When the (110) face of orthorhombic LaTaO₄ (7.6 Å thin film) is calculated with DFT (PBEsol), the surface energy per unit area is 0.97 J/m2.
When a neutral vacant gold site (VAu) in Rb₃K₂AuBi₂ (R3̄m) (32 atoms/cell) is calculated with M06-SX, the total spin moment per cell is 1 Bohr magnetons and the maximum local spin moment is 0.210 Bohr magnetons.